Computed values

According to r2SCAN ΔSCF on r2SCAN+rVV10 geometries, a surface Ti atom (bonded to 5 N, and to O of the adsorbate; level with the adsorbate-free surface's top heavy atom; one of 2 alike) beside reacted HCOOH (split into CHO2 (on Ti) and H (on N)) on clean TiN(100) surface (adsorbed at a surface density of 0.86 × 10¹⁴ per cm²) (remark: its lab check passed, but had no case like this; other products may be lower) has a core-level Ti 2p3/2 binding-energy shift (relative to the substrate's own line) of 0.25 eV, an initial-state part of the Ti 2p3/2 shift (relative to the substrate's own line) of 0.38 eV and a final-state (screening) part of the Ti 2p3/2 shift (relative to the substrate's own line) of -0.13 eV.
According to r2SCAN ΔSCF on r2SCAN+rVV10 geometries, a surface Ti atom (bonded to 8 Si, and to Co of the adsorbate; level with the adsorbate-free surface's top heavy atom) beside reacted CoCp(CO)2 (split into C5H5Co (on Si and Ti), CO (on Ti) and CO (on Si and Ti)) on bare C54-TiSi2(001) (coverage 0.64 per nm²) (remark: its lab check passed, but had no case like this; the thin slab distorts; the surface is metastable, as it has a lower form; other products may be lower) has a core-level Ti 2p3/2 binding-energy shift (relative to the substrate's own line) of 0.64 eV, an initial-state part of the Ti 2p3/2 shift (relative to the substrate's own line) of 0.96 eV and a final-state (screening) part of the Ti 2p3/2 shift (relative to the substrate's own line) of -0.32 eV.
According to PBEsol ΔSCF on r2SCAN+rVV10 geometries, a Ti atom (in I3Ti; bonded to 3 I, and to 2 Ru and 2 Al of the surface) of reacted TiI4 (split into I3Ti (on Al and Ru) and I (on Al and Ru)) on bare RuAl(110) (coverage 1.00 per nm²) (remark: not checked against measurements; other products may be lower; less sure for a transition metal in a compound) has a core-level Ti 2p3/2 binding-energy shift (relative to Ti bonded to 4 I in gaseous titanium tetraiodide, after adding the adsorbate-free surface's work function) of -3.53 eV.
According to HSE06 ΔSCF on r2SCAN+rVV10 geometries, a Ti atom (bonded to 4 F, and to 3 O of the surface) of intact adsorbed TiF4 on am-Al2O3 with a surface OH concentration of 7.2 per nm² (adsorbed at a surface density of 0.90 × 10¹⁴ per cm²) (remark: not checked against measurements; one small patch, and a learned potential made the glass; the surface is metastable, as it has a lower form; partly dissociated, with a bond stretched by over 18%; a bond of the surface opens; less sure, as electrons probably drifted into a level that the hole pulls down; less sure for a transition metal in a compound) has a core-level Ti 2p3/2 binding-energy shift (relative to Ti bonded to 4 F in gaseous TiF4) of -3.20 eV.
At the r2SCAN ΔSCF on r2SCAN+rVV10 geometries level, a surface Ti atom (bonded to 5 O, and to Cl of the adsorbate; 0.5 Å below the adsorbate-free surface's top heavy atom; one of 3 alike) beside the adsorbed product of the step HfCl3* → HfCl2* + Cl* (earlier: HfCl4 dissociates at its bond to Cl) on bare TiO2 anatase (101) surface (adsorbed at a surface density of 0.86 × 10¹⁴ per cm²) (remark: its lab check passed, but had no case like this; the product may have lower forms; less sure for a transition metal in a compound) shows a core-level Ti 2p3/2 binding-energy shift (relative to the substrate's own line) of -0.27 eV, an initial-state part of the Ti 2p3/2 shift (relative to the substrate's own line) of -0.32 eV and a final-state (screening) part of the Ti 2p3/2 shift (relative to the substrate's own line) of 0.05 eV.
At the RPBE ΔSCF on r2SCAN+rVV10 geometries level, a Ti atom (in Cl2Ti; bonded to 2 Cl, and to 4 Ir of the surface) of the adsorbed product of the step TiCl3* → TiCl2* + Cl* (earlier: TiCl4 dissociates at its bond to Cl) on bare Ir(111) (coverage 0.98 per nm²) (remark: not checked against measurements; the product may have lower forms; less sure for a transition metal in a compound) shows a core-level Ti 2p3/2 binding-energy shift (relative to Ti bonded to 4 Cl in gaseous TiCl4, after adding the adsorbate-free surface's work function) of -4.56 eV.
At the r2SCAN ΔSCF on r2SCAN+rVV10 geometries level, a Ti atom (in Cl3Ti; bonded to 3 Cl, and to 3 Rh of the surface) of the adsorbed product of the step TiCl4 → TiCl3* + Cl* on bare Rh(111) (coverage 1.01 per nm²) (remark: not checked against measurements; the product may have lower forms; less sure for a transition metal in a compound) shows a core-level Ti 2p3/2 binding-energy shift (relative to Ti bonded to 4 Cl in gaseous TiCl4, after adding the adsorbate-free surface's work function) of -4.74 eV, an initial-state part of the Ti 2p3/2 shift (relative to Ti bonded to 4 Cl in gaseous TiCl4, after adding the adsorbate-free surface's work function) of -1.39 eV and a final-state (screening) part of the Ti 2p3/2 shift (relative to Ti bonded to 4 Cl in gaseous TiCl4, after adding the adsorbate-free surface's work function) of -3.35 eV.
At the RPBE ΔSCF on r2SCAN+rVV10 geometries level, a Ti atom (bonded to 4 N, and to 2 Ni of the surface) of intact adsorbed Ti(NMe2)4 on clean NiAl(110) surface (adsorbed at a surface density of 1.08 × 10¹⁴ per cm²) (remark: not checked against measurements; less sure for a transition metal in a compound) shows a core-level Ti 2p3/2 binding-energy shift (relative to Ti bonded to 4 N in gaseous Ti(NMe2)4, after adding the adsorbate-free surface's work function) of -0.53 eV.